orthorhombic Au3LaSr(110) surface (space group No. 63), 7.9-Å-thick slab | vdW-DF3-opt1 | density of states within about 0.2 eV of the Fermi level 0.608 states/eV per atom
tetragonal GaGe2Sb (space group No. 122), V_Ge^×, 32-atom supercell, elemental reference states | PBEsol | defect formation energy 1.2 eV
tetragonal Al4NiY2Si2 (space group No. 139) | PBEsol | elastic constant C44 63.37 GPa | Poisson's ratio (Hill average) 0.218 | longitudinal speed of sound in a polycrystal 6.823 km/s | transverse speed of sound in a polycrystal 4.099 km/s | elastic Debye temperature 518.8 K
orthorhombic CdRh2Ba (space group No. 59) | r²SCAN | lattice constant a 4.618 Å | lattice constant b 7.408 Å | lattice constant c 5.957 Å | density 7.425 g/cm³ | mean distance to the nearest neighbour 2.744 Å | mean distance from Rh to its 10 nearest neighbours 3.021 Å
monoclinic Mo3W4 (space group No. 12) | MACE-MPA-0 (machine-learned potential) (remark: without LO-TO splitting) | top optical phonon 241 cm-1
W3Mo (space group P4/nmm) | BEEF-vdW | density of states within about 0.2 eV of the Fermi level 0.494 states/eV per atom
hexagonal Ni3Mn(0001) surface (space group No. 194), 6.1-Å-thick slab | AM05 | largest spin moment on one atom 3.572 μB
monoclinic AlPt5 (space group No. 12) | LDA (remark: doubtful: it includes the strain energy of another functional's geometry) | energy of formation -0.4 eV/atom
W3Mo4 (space group I4/mmm), neutral W vacancy (next to 8 Mo), 35-atom cell | HSE06 | density of states within about 0.4 eV of the Fermi level 0.429 states/eV per atom
trigonal ordered Ga0.25Al0.75As0.75Sb0.25(11-20) surface (space group No. 156), 6.1-Å-thick slab | MS-PBEl (remark: doubtful: it includes the strain energy of another functional's geometry) | surface energy 0.6 J/m2
hexagonal GaIrSc(10-10) surface (space group No. 189), 6.1-Å-thick slab | r2SCAN+SOC | work function 3.7 eV
RbLi2YCl6 (space group R-3), neutral Cl vacancy, 40-atom cell | HSE12s | calculated widest gap near the Fermi level 4.988 eV | calculated gap between filled and empty levels 1.304 eV | net spin moment of the cell 1 μB | largest spin moment on one atom 0.145 μB
orthorhombic NiPt2Ti3Si3 (space group No. 44), V_Pt^×, supercell size: 36 atoms | r2SCAN+rVV10 | calculated widest gap near the Fermi level 0.537 eV | calculated gap between filled and empty levels 0.537 eV
tetragonal NiRhFeMo (space group No. 119) | PET-OMat-S (machine-learned potential) | volume 13 Å³/atom
CsSr2Nb3O10 (space group P4/mmm), Ir substituting for Nb (6-fold site), 1 in 6 | r²SCAN | lattice constant a 3.924 Å | lattice constant c 15.40 Å | mean distance from the doped site to its 6 nearest neighbours 1.937 Å | change in volume per atom -1.048 %
cubic GaFe2Ti(110) surface (space group No. 225), 4.1-Å-thick slab | PBEsol+DMFT | calculated band gap 0.0 eV